compound	space group	case	method	remark	change in the rigid work of separation per Ca atom (from the pure crystal's) [eV]	peak traction (in rigid separation) [GPa]	relative change in the peak traction (from the pure crystal's) [%]
AlN	P63mc, hexagonal	decohesion at a (10-10) layer of calcium atoms substituting for aluminum, wurtzite structure, 1.62 Ca per nm² or 1 per 4 primitive cells of the plane, neutral cell, cut between atomic planes 1.79 Å apart, with Al and N outermost on both sides	DFT (r2SCAN)	not checked against measurements	-2.32	40.4	-9.2